Calculated properties

We ran r²SCAN on the (101) facet of ZnSnBi<sub>2</sub> (I-42d, #122) (remark: on the first side of (101), C next to Sn, H to Bi and Sn) and found that its CH<sub>4</sub> dissociation barrier relative to the adsorbed molecule at the r2SCAN level is 2.04 eV, its energy barrier for dissociating gaseous CH<sub>4</sub> on the surface (r²SCAN) is 1.955 eV, its E<sub>FS</sub>(CH<sub>4</sub> dissociation, adjacent fragments, r²SCAN) is 1.27 eV and its energy of the CH<sub>4</sub> dissociation transition state with the r2SCAN functional is 1.96 eV.
We ran r²SCAN on the (001) facet of Er<sub>2</sub>Ir<sub>2</sub>Al (Immm, #71) (remark: on (001), C next to Er, H to Er and Ir) and found that its CH<sub>4</sub> dissociation barrier relative to the adsorbed molecule at the r2SCAN level is 1.03 eV, its energy barrier for dissociating gaseous CH<sub>4</sub> on the surface (r²SCAN) is 0.905 eV, its E<sub>FS</sub>(CH<sub>4</sub> dissociation, adjacent fragments, r²SCAN) is 0.05 eV and its energy of the CH<sub>4</sub> dissociation transition state with the r2SCAN functional is 0.91 eV.
We ran r²SCAN on the (110) facet of In<sub>2</sub>GeS (I-42d, #122) (remark: on (110), C next to In, H to Ge) and found that its CH<sub>4</sub> dissociation barrier relative to the adsorbed molecule at the r2SCAN level is 1.56 eV, its energy barrier for dissociating gaseous CH<sub>4</sub> on the surface (r²SCAN) is 1.457 eV, its E<sub>FS</sub>(CH<sub>4</sub> dissociation, adjacent fragments, r²SCAN) is 0.16 eV and its energy of the CH<sub>4</sub> dissociation transition state with the r2SCAN functional is 1.46 eV.
When the (100) facet of Tl<sub>2</sub>GeSe<sub>3</sub> (P-1, #2) is calculated with r²SCAN (remark: on (100), C next to Ge, H to Ge and Se), the CH<sub>4</sub> dissociation barrier relative to the adsorbed molecule at the r2SCAN level is 3.00 eV, the energy barrier for dissociating gaseous CH<sub>4</sub> on the surface (r²SCAN) is 2.923 eV and the energy of the CH<sub>4</sub> dissociation transition state with the r2SCAN functional is 2.92 eV.
We ran r²SCAN on the (100) facet of half-Heusler TiPtGe (F-43m, #216) (remark: on (100), C next to Pt and Ti, H to Pt) and found that its CH<sub>4</sub> dissociation barrier relative to the adsorbed molecule at the r2SCAN level is 0.91 eV, its energy barrier for dissociating gaseous CH<sub>4</sub> on the surface (r²SCAN) is 0.766 eV and its energy of the CH<sub>4</sub> dissociation transition state with the r2SCAN functional is 0.77 eV.
We ran r²SCAN on the (10-10) facet of BaMg<sub>6</sub>Zn<sub>4</sub> (P-6m2, #187) (remark: on the Ba side of (10−10), C next to Ba, H to Ba and Zn) and found that its CH<sub>4</sub> dissociation barrier relative to the adsorbed molecule at the r2SCAN level is 1.23 eV, its energy barrier for dissociating gaseous CH<sub>4</sub> on the surface (r²SCAN) is 1.097 eV and its energy of the CH<sub>4</sub> dissociation transition state with the r2SCAN functional is 1.10 eV.
When the (11-20) facet of CuPt-ordered GaAlAs<sub>2</sub> is calculated with r²SCAN (remark: on (11−20), C next to Al, H to As), the CH<sub>4</sub> dissociation barrier relative to the adsorbed molecule at the r2SCAN level is 1.49 eV, the energy barrier for dissociating gaseous CH<sub>4</sub> on the surface (r²SCAN) is 1.398 eV, the E<sub>FS</sub>(CH<sub>4</sub> dissociation, adjacent fragments, r²SCAN) is 0.04 eV and the energy of the CH<sub>4</sub> dissociation transition state with the r2SCAN functional is 1.40 eV.
When the (001) facet of TmYPd (Pnma, #62) is calculated with r²SCAN (remark: on (001), next to Tm and Y), the CH<sub>4</sub> dissociation barrier relative to the adsorbed molecule at the r2SCAN level is 0.83 eV, the energy barrier for dissociating gaseous CH<sub>4</sub> on the surface (r²SCAN) is 0.645 eV and the energy of the CH<sub>4</sub> dissociation transition state with the r2SCAN functional is 0.64 eV.
We ran r²SCAN on the (010) facet of Ag<sub>2</sub>CdSnTe<sub>3</sub>S (Cm, #8) (remark: on (010), C next to Cd, H to Cd and S) and found that its CH<sub>4</sub> dissociation barrier relative to the adsorbed molecule at the r2SCAN level is 2.17 eV, its energy barrier for dissociating gaseous CH<sub>4</sub> on the surface (r²SCAN) is 2.028 eV and its energy of the CH<sub>4</sub> dissociation transition state with the r2SCAN functional is 2.03 eV.
When the (110) facet of BaIr<sub>2</sub>Si<sub>2</sub> (P2<sub>1</sub>/c, #14) is calculated with r²SCAN (remark: on (110), next to Ir), the CH<sub>4</sub> dissociation barrier relative to the adsorbed molecule at the r2SCAN level is 0.78 eV, the energy barrier for dissociating gaseous CH<sub>4</sub> on the surface (r²SCAN) is 0.644 eV and the energy of the CH<sub>4</sub> dissociation transition state with the r2SCAN functional is 0.64 eV.
When the (10-12) surface of SrAgP (P63/mmc) is calculated with r²SCAN (remark: on (10−12), C next to Sr, H to P and Sr), the CH<sub>4</sub> dissociation barrier relative to the adsorbed molecule at the r2SCAN level is 1.43 eV, the energy barrier for dissociating gaseous CH<sub>4</sub> on the surface (r²SCAN) is 1.263 eV and the energy of the CH<sub>4</sub> dissociation transition state with the r2SCAN functional is 1.26 eV.
When the (102) facet of CuCd<sub>2</sub>GaSe<sub>4</sub> (I-42m, #121) is calculated with r²SCAN (remark: on (102), C next to Ga, H to Se), the CH<sub>4</sub> dissociation barrier relative to the adsorbed molecule at the r2SCAN level is 1.71 eV, the energy barrier for dissociating gaseous CH<sub>4</sub> on the surface (r²SCAN) is 1.59 eV, the E<sub>FS</sub>(CH<sub>4</sub> dissociation, adjacent fragments, r²SCAN) is 0.48 eV and the energy of the CH<sub>4</sub> dissociation transition state with the r2SCAN functional is 1.59 eV.
We ran r²SCAN on the (102) surface of MgTiPt2 (P4/mmm) (remark: on (102), C next to Ti, H to Pt and Ti) and found that its CH<sub>4</sub> dissociation barrier relative to the adsorbed molecule at the r2SCAN level is 0.61 eV, its energy barrier for dissociating gaseous CH<sub>4</sub> on the surface (r²SCAN) is 0.368 eV and its energy of the CH<sub>4</sub> dissociation transition state with the r2SCAN functional is 0.37 eV.
When the (100) facet of Hf<sub>3</sub>TiC<sub>4</sub> (Pm-3m, #221) is calculated with r²SCAN (remark: on the HfTiC2 side of (100), C next to Hf, H to C and Hf), the CH<sub>4</sub> dissociation barrier relative to the adsorbed molecule at the r2SCAN level is 1.17 eV, the energy barrier for dissociating gaseous CH<sub>4</sub> on the surface (r²SCAN) is 1.033 eV and the energy of the CH<sub>4</sub> dissociation transition state with the r2SCAN functional is 1.03 eV.
We ran r²SCAN on the (001) facet of ScCu<sub>5</sub>Ga<sub>7</sub> (Imm2, #44) (remark: on the ScGa4 side of (001), C next to Sc, H to Ga and Sc) and found that its CH<sub>4</sub> dissociation barrier relative to the adsorbed molecule at the r2SCAN level is 1.34 eV, its energy barrier for dissociating gaseous CH<sub>4</sub> on the surface (r²SCAN) is 1.138 eV, its E<sub>FS</sub>(CH<sub>4</sub> dissociation, adjacent fragments, r²SCAN) is 0.93 eV and its energy of the CH<sub>4</sub> dissociation transition state with the r2SCAN functional is 1.14 eV.
When the (010) facet of Y<sub>5</sub>Ge<sub>6</sub> (Cmmm, #65) is calculated with r²SCAN (remark: on (010), C next to Y, H to Ge and Y), the CH<sub>4</sub> dissociation barrier relative to the adsorbed molecule at the r2SCAN level is 1.45 eV, the energy barrier for dissociating gaseous CH<sub>4</sub> on the surface (r²SCAN) is 1.173 eV, the E<sub>FS</sub>(CH<sub>4</sub> dissociation, adjacent fragments, r²SCAN) is 0.63 eV and the energy of the CH<sub>4</sub> dissociation transition state with the r2SCAN functional is 1.17 eV.
When the (111) surface of Sr2PtZn3 (Fmmm) is calculated with r²SCAN (remark: on (111), C next to Sr, H to Pt and Sr), the CH<sub>4</sub> dissociation barrier relative to the adsorbed molecule at the r2SCAN level is 1.37 eV, the energy barrier for dissociating gaseous CH<sub>4</sub> on the surface (r²SCAN) is 1.233 eV and the energy of the CH<sub>4</sub> dissociation transition state with the r2SCAN functional is 1.23 eV.
When the (10-10) facet of AcMg<sub>6</sub>Zn<sub>4</sub> (P-6m2, #187) is calculated with r²SCAN (remark: on the Ac side of (10−10), C next to Ac, H to Ac and Zn), the CH<sub>4</sub> dissociation barrier relative to the adsorbed molecule at the r2SCAN level is 0.98 eV, the energy barrier for dissociating gaseous CH<sub>4</sub> on the surface (r²SCAN) is 0.817 eV and the energy of the CH<sub>4</sub> dissociation transition state with the r2SCAN functional is 0.82 eV.
We ran r²SCAN on the (114) facet of Be<sub>4</sub>Te<sub>3</sub>Se (P-4m2, #115) (remark: on (114), C next to Be, H to Be and Te) and found that its CH<sub>4</sub> dissociation barrier relative to the adsorbed molecule at the r2SCAN level is 1.59 eV, its energy barrier for dissociating gaseous CH<sub>4</sub> on the surface (r²SCAN) is 1.518 eV and its energy of the CH<sub>4</sub> dissociation transition state with the r2SCAN functional is 1.52 eV.
We ran r²SCAN on the (101) facet of Cu<sub>2</sub>Ga<sub>2</sub>Te<sub>3</sub>S (C2, #5) (remark: on (101), C next to Ga, H to Ga and S) and found that its CH<sub>4</sub> dissociation barrier relative to the adsorbed molecule at the r2SCAN level is 1.91 eV, its energy barrier for dissociating gaseous CH<sub>4</sub> on the surface (r²SCAN) is 1.826 eV and its energy of the CH<sub>4</sub> dissociation transition state with the r2SCAN functional is 1.83 eV.
We ran r²SCAN on the (0001) facet of Li<sub>7</sub>NbO<sub>6</sub> (R3, #146) (remark: on the second side of (0001), C next to Li, H to Li and O) and found that its CH<sub>4</sub> dissociation barrier relative to the adsorbed molecule at the r2SCAN level is 1.10 eV, its energy barrier for dissociating gaseous CH<sub>4</sub> on the surface (r²SCAN) is 0.996 eV and its energy of the CH<sub>4</sub> dissociation transition state with the r2SCAN functional is 1.00 eV.
When the (001) facet of NaRuAs (P4/nmm, #129) is calculated with r²SCAN (remark: on (001), C next to Na, H to Na and Ru), the CH<sub>4</sub> dissociation barrier relative to the adsorbed molecule at the r2SCAN level is 2.27 eV, the energy barrier for dissociating gaseous CH<sub>4</sub> on the surface (r²SCAN) is 2.178 eV, the E<sub>FS</sub>(CH<sub>4</sub> dissociation, adjacent fragments, r²SCAN) is 2.16 eV and the energy of the CH<sub>4</sub> dissociation transition state with the r2SCAN functional is 2.18 eV.
We ran r²SCAN on the (103) facet of PbGd<sub>2</sub>O<sub>2</sub> (I4/mmm, #139) (remark: on (103), C next to Gd, H to O) and found that its CH<sub>4</sub> dissociation barrier relative to the adsorbed molecule at the r2SCAN level is 1.35 eV, its energy barrier for dissociating gaseous CH<sub>4</sub> on the surface (r²SCAN) is 1.073 eV and its energy of the CH<sub>4</sub> dissociation transition state with the r2SCAN functional is 1.07 eV.
When the (100) facet of Y<sub>7</sub>Te<sub>2</sub> (Pnma, #62) is calculated with r²SCAN (remark: on (100), next to Y), the CH<sub>4</sub> dissociation barrier relative to the adsorbed molecule at the r2SCAN level is 0.57 eV, the energy barrier for dissociating gaseous CH<sub>4</sub> on the surface (r²SCAN) is 0.438 eV, the E<sub>FS</sub>(CH<sub>4</sub> dissociation, adjacent fragments, r²SCAN) is -1.35 eV and the energy of the CH<sub>4</sub> dissociation transition state with the r2SCAN functional is 0.44 eV.